First-principles data

- cubic Li4FeH6 [Im-3m, No. 229]: r2SCAN+SOC SO split-off energy 0.077 eV, VB spin splitting 0.00 meV, valence-band spin-splitting coefficient α 0.00 eV Å, CB spin splitting 0.00 meV, spin-splitting coefficient α for conduction electrons 0.00 eV Å